Computed values

crystal	symmetry	functional	energy of formation [eV/atom]
SrTi6O13	P-1	r2SCANh	-3.4
ScHf2Sb	I-4	DFT (r2SCAN)	-0.5